DFT results

| Compound | Space group | Case | lab value | Functional | Remark | Result |
|---|---|---|---|---|---|---|
| Li2SeCl6 | C2 | - | - | r²SCAN+rVV10 | - | ρ 2.58 g/cm3; cohesive energy Ec 2.72 eV atom⁻¹ |
| BiSI | No. 156 | - | - | a calculation of effective masses (r²SCAN on HSE06+D3's structure, without spin-orbit coupling) | - | mean hole effective mass mh* 0.85 m_e; electron DOS mass 2.45 m_e; lightest principal electron mass 1.16 m_e; m*e along the heaviest axis 1.61 m_e; energy separation to the next conduction band at the CBM 0.69 eV; hole DOS mass 3.71 m_e |
| Bi3Ti3KTe | No. 166 | - | - | r2SCAN meta-GGA | - | cell volume per atom 26.8 Å³/atom |
| Ni2BaSi | No. 59 | - | - | r2SCAN meta-GGA | - | formation energy from the elements -0.47 eV atom⁻¹ |
| N2O5 | No. 15 | gap: G0W0 | - | the Bethe-Salpeter equation (on r²SCAN's bands, from G0W0's gap) | - | calculated first bright exciton energy (based on the G0W0 gap) 5.68 eV |
| LiScC2N4 | No. 12 | - | - | DFT (PBEsol) | without LO-TO splitting | highest optical phonon frequency at Γ 2074 cm⁻¹ |
| BaTe | No. 63 | - | BaTe (Fm-3m): cohesive energy = 707 kJ/mol (heats of formation); BaTe (phase not stated): density = 5.13 g/cm³ (cubic) | r²SCAN+rVV10 | - | ρ 5.49 g/cm3; E_hull (compound itself excluded from the hull) 103 meV/atom; cohesive energy Ec 4.38 eV atom⁻¹ |
| CsSb2F7 | No. 42 | - | - | r2SCAN meta-GGA | - | total magnetic moment per atom 0.00 μB per atom |
| GeI2 | No. 166 | - | - | r²SCAN+D4 | - | minimum VB1–VB2 splitting over states near the VBM 0.87 eV; lowest hole effective mass in any crystal direction 1.08 m_e; hole effective mass in the heaviest direction 1.51 m_e; vertical energy spacing from the valence band edge to the next band below 1.04 eV; mean in-plane effective mass of electrons me* 0.26 m_e |
| Rb5TaCu2P4 | P21/c | - | - | r2SCAN meta-GGA | - | total magnetic moment per atom 0.00 μB per atom |
| WSn2MgO6 | No. 146 | - | - | an independent-particle absorption spectrum (r²SCAN, shifted to HSE06's gap) | - | birefringence at 589 nm 0.053; refractive index at a wavelength of 589 nm 2.36; calculated absorption onset relative to the band gap 0.74 eV |
| β-GaO2H | - | - | - | r²SCAN+rVV10 | without LO-TO splitting | highest optical phonon frequency at Γ 2721 cm⁻¹ |
| BeB2 | No. 160 | - | BeB2 (phase not stated): formation enthalpy = -15.5 kcal/mol (298 K) | DFT (PBEsol) | - | formation energy from the elements -0.01 eV atom⁻¹ |
| MoTi6Ge | No. 139 | - | - | r2SCAN meta-GGA | - | largest local moment 1.01 Bohr magnetons; saturation magnetization 0.48 T; absolute value of the spin polarization at EF 3 %; FM stabilisation energy against the most favourable competing order 24.9 meV per magnetic atom |
| ZrRb4Te3Se | No. 62 | gap: HSE06, wavelength: 589, thickness: 500 | - | r²SCAN with independent particles and HSE06's gap | - | polarization-dependent absorption edge shift 0.07 eV; abs. coeff. (589 nm) 0.00 per μm; theoretical maximum solar cell efficiency for a film 500 nm thick 3.3 %; IPA optical dielectric constant 4.23; Vd 7.2 |
| Li7Ge2 | Cmmm | - | - | r2SCAN meta-GGA | - | total magnetic moment per atom 0.00 μB per atom |